Simulation summary

the reaction MoO2F2* → MoOF2* + O* on Mo(111) by harmonic transition-state theory on RPBE//rev-vdW-DF2 → log₁₀ of the forward rate constant kf (s⁻¹) at 200 °C 6.8, log₁₀ of the forward rate constant kf (s⁻¹) at 300 °C 8.0, log₁₀ of the forward rate constant kf (s⁻¹) at 400 °C 8.8, log10 of the reverse rate constant in s⁻¹ at 300 °C, per site at unit coverages 7.5, log₁₀ of the surface reaction probability per collision from the gas phase at 300 °C 0.0
splitting of CCHCC* into co-products CHC* and C2* on the (10-15) face of ruthenium by harmonic transition-state theory on optB88-vdW//rev-vdW-DF2 (remark: the same calculation in rev-vdW-DF2 missed its lab check on barriers) → log₁₀ of the forward rate constant kf (s⁻¹) at 200 °C 6.9, log₁₀ of the forward rate constant kf (s⁻¹) at 300 °C 8.0, log₁₀ of the forward rate constant kf (s⁻¹) at 400 °C 8.7, log10 of the reverse rate constant in s⁻¹ at 300 °C, per site at unit coverages -1.2
reaction Ir(Me-amd)(CO)2* → Ir(CH3NC(CH3)NCH2)(CO)2* + H* on Ir(111), Me-amd: N,N'-dimethylacetamidinate by harmonic transition-state theory on optB88-vdW//rev-vdW-DF2 (remark: the same calculation in rev-vdW-DF2 missed its lab check on barriers; the barrier may be too low, as DFT didn't follow the whole path) → log₁₀ of the forward rate constant kf (s⁻¹) at 200 °C 5.6, log₁₀ of the forward rate constant kf (s⁻¹) at 300 °C 6.3, log₁₀ of the forward rate constant kf (s⁻¹) at 400 °C 6.8, log10 of the reverse rate constant in s⁻¹ at 300 °C, per site at unit coverages 5.8, log₁₀ of the surface reaction probability per collision from the gas phase at 300 °C 0.0
Cl-transfer step from adsorbed Al(CH3)Cl2 to the Rh(111) surface, Al(CH3)Cl2* → Al(CH3)Cl* + Cl* by harmonic transition-state theory on RPBE//rev-vdW-DF2 → log₁₀ of the forward rate constant kf (s⁻¹) at 200 °C 11.2, log₁₀ of the forward rate constant kf (s⁻¹) at 300 °C 11.4, log₁₀ of the forward rate constant kf (s⁻¹) at 400 °C 11.6, log10 of the reverse rate constant in s⁻¹ at 300 °C, per site at unit coverages 10.4, log₁₀ of the surface reaction probability per collision from the gas phase at 300 °C 0.0